First-principles data

Compound	Symmetry	Case	Theory	Remark	Result
α-Al2O3	R-3c	La on Al's site next to Zr on Al's site, charge -1, spin 1, about C1 symmetry, nucleus: O with 2 Al at 1.72 to 1.80 Å, 1 Zr at 2.13 Å and 1 La at 2.16 Å, 2.13 Å from the atom with the most spin	r2SCAN on HSE06 geometries	-	quadrupole coupling eQVzz/h of ¹⁷O 3.12 MHz; net spin on the atom (in its Voronoi cell) 0.077 electrons
HfZrO4	Pc	Sr on Hf's site next to Ta on Hf's site, polar orthorhombic phase, Hf and Zr in alternate (001) planes, charge 0, spin 1/2, about C1 symmetry, nucleus: O with 1 O at 2.08 Å, 2 Zr at 2.20 to 2.33 Å and 2 Hf at 2.21 to 2.24 Å, 2.08 Å from the atom with the most spin	r2SCAN on HSE06 geometries	this charge is never the stable one	quadrupole coupling eQVzz/h of ¹⁷O -5.29 MHz; net spin on the atom (in its Voronoi cell) 0.355 electrons
MgO	Fm-3m	Ti on Mg's site next to a vacancy of Mg, charge +2, spin 1, about C2v symmetry, nucleus: O with 6 Mg at 2.07 to 2.13 Å, 2.96 Å from the atom with the most spin, mean of 2 alike	r2SCAN on HSE06 geometries	HSE06, which gave the structure, may spread the hole too far	quadrupole coupling eQVzz/h of ¹⁷O -0.56 MHz; net spin on the atom (in its Voronoi cell) 0.029 electrons
monoclinic HfO2	P21/c, No. 14	N_O–Cu_i center, charge -1, spin 1/2, on the O site with 4 Hf at a mean 2.20 Å, about C1 symmetry, nucleus: O with 4 Hf at 2.11 to 2.29 Å, 2.87 Å from the atom with the most spin	r2SCAN on HSE06 geometries	this charge is never the stable one	quadrupole coupling eQVzz/h of ¹⁷O -0.47 MHz; net spin on the atom (in its Voronoi cell) 0.066 electrons
alpha-quartz O2Si	-	B_Si–Na_i center, charge +1, spin 1/2, about C1 symmetry, nucleus: O with 1 B at 1.36 Å and 1 Si at 1.61 Å, 2.8 Å from the atom with the most spin	r2SCAN on HSE06 geometries	not fully relaxed	quadrupole coupling eQVzz/h of ¹⁷O -5.99 MHz; net spin on the atom (in its Voronoi cell) 0.025 electrons
O4SiZr	I41/amd, No. 141	point defect P_Si, charge -2, spin 1/2, about C1 symmetry, nucleus: O with 1 Si at 1.66 Å and 2 Zr at 2.08 to 2.31 Å, 2.87 Å from the atom with the most spin	r2SCAN on HSE06 geometries	this charge is never the stable one; the sign means little, as η is near 1	quadrupole coupling eQVzz/h of ¹⁷O 2.83 MHz
monoclinic O2Zr	P21/c, No. 14	C_O–Sr_Zr center, charge -1, spin 1/2, on the O site with 3 Zr at a mean 2.09 Å, about C1 symmetry, nucleus: O with 3 Zr at 2.04 to 2.16 Å, 2.73 Å from the atom with the most spin	PBEsol on HSE06 geometries	the sign means little, as η is near 1	quadrupole coupling eQVzz/h of ¹⁷O 0.34 MHz
HfSiO4	I41/amd	Sn on Hf's site, charge +1, spin 1/2, about C1 symmetry, nucleus: O with 1 Si at 1.66 Å and 1 Hf at 2.12 Å, with the most spin	r2SCAN on HSE06 geometries	-	quadrupole coupling eQVzz/h of ¹⁷O -7.88 MHz; net spin on the atom (in its Voronoi cell) 0.498 electrons
beta-Ga2O3	C2/m	Ag on Ga's site, charge 0, spin 1, on the Ga site with 6 O at a mean 2.00 Å, about Cs symmetry, nucleus: O with 2 Ga at 1.81 to 1.82 Å and 1 Ag at 2.08 Å, 2.08 Å from the atom with the most spin	r2SCAN on HSE06 geometries	-	quadrupole coupling eQVzz/h of ¹⁷O 7.41 MHz; net spin on the atom (in its Voronoi cell) 0.140 electrons
rutile O2Ti	-	point defect Os_Ti, charge +3, spin 1/2, about D2h symmetry, nucleus: O with 3 Ti at 1.93 to 2.00 Å, 3.5 Å from the atom with the most spin, mean of 4 alike	r2SCAN on HSE06 geometries	the sign means little, as η is near 1	quadrupole coupling eQVzz/h of ¹⁷O 1.18 MHz
A-type La2O3	-	point defect Fe_La, charge +1, spin 3, about Cs symmetry, nucleus: O with 1 Fe at 1.90 Å and 3 La at 2.49 to 2.67 Å, 1.9 Å from the atom with the most spin, mean of 2 alike	PBEsol on HSE06 geometries	not a gapped ground state in this method; the sign means little, as η is near 1	quadrupole coupling eQVzz/h of ¹⁷O -1.49 MHz
cubic Y2O3	Ia-3	vacancy of O next to a vacancy of Y, charge -2, spin 1/2, on the Y site with 6 O at a mean 2.28 Å, about C1 symmetry, nucleus: O with 4 Y at 2.25 to 2.35 Å, 2.35 Å from the atom with the most spin	r2SCAN on HSE06 geometries	-	quadrupole coupling eQVzz/h of ¹⁷O 0.56 MHz; net spin on the atom (in its Voronoi cell) 0.043 electrons
rutile O2Sn	P42/mnm, No. 136	point defect Au_Sn, charge -1, spin 1, about D2h symmetry, nucleus: O with 2 Sn at 2.02 Å and 1 Au at 2.16 Å, 2.16 Å from the atom with the most spin, mean of 4 alike	r2SCAN on HSE06 geometries	the ground state is unsure	quadrupole coupling eQVzz/h of ¹⁷O 7.35 MHz; net spin on the atom (in its Voronoi cell) 0.155 electrons
Si2N2O	Cmc21	C on N's site next to P on Si's site, charge -1, spin 1/2, about C1 symmetry, nucleus: O with 2 Si at 1.60 to 1.62 Å, 3.87 Å from the atom with the most spin	r2SCAN on HSE06 geometries	this charge is never the stable one	quadrupole coupling eQVzz/h of ¹⁷O -4.97 MHz; net spin on the atom (in its Voronoi cell) 0.007 electrons
Si	-	Se_Si–O_i center, charge +1, spin 1/2, about Cs symmetry, nucleus: O with 2 Si at 1.60 to 1.64 Å, part of the defect, 3.86 Å from the atom with the most spin	r2SCAN on HSE06 geometries	probably depends on the cell's size	quadrupole coupling eQVzz/h of ¹⁷O -4.98 MHz; net spin on the atom (in its Voronoi cell) 0.007 electrons
α-quartz GeO2	P3121	F on O's site next to interstitial H, charge +1, spin 1/2, about C1 symmetry, nucleus: O with 2 Ge at 1.77 to 1.78 Å, 2.42 Å from the atom with the most spin	DD-PBE0 on HSE06 geometries	this charge is never the stable one; the sign means little, as η is near 1	quadrupole coupling eQVzz/h of ¹⁷O 6.49 MHz
OZn	-	point defect Mo_Zn, charge +3, spin 1/2, about Cs symmetry, nucleus: O with 4 Zn at 1.94 to 1.98 Å, 4.02 Å from the atom with the most spin, mean of 2 alike	DD-PBE0 on HSE06 geometries	the sign means little, as η is near 1	quadrupole coupling eQVzz/h of ¹⁷O -0.35 MHz
bixbyite In2O3	-	point defect P_O, charge +2, spin 1/2, about C1 symmetry, nucleus: O with 4 In at 2.13 to 2.25 Å, 2.95 Å from the atom with the most spin	r2SCAN on HSE06 geometries	this charge is never the stable one	quadrupole coupling eQVzz/h of ¹⁷O 1.82 MHz; net spin on the atom (in its Voronoi cell) 0.052 electrons